With HSE06 ΔSCF on r2SCAN geometries, we obtain for an O atom (neighbours Ga at 1.89 Å (which has 5 O), Zn at 2.11 Å (5 O), In at 2.13 Å (6 O), In at 2.25 Å (6 O)) in melt-quenched amorphous InGaZnO4 (quench rate 3 K/ps) (defect-free, quenched sample 8) (remark: not checked against measurements; a learned potential made the glass) an O 1s chemical shift in binding energy, referenced to the average of all O sites in the defect-free film of 0.20 eV.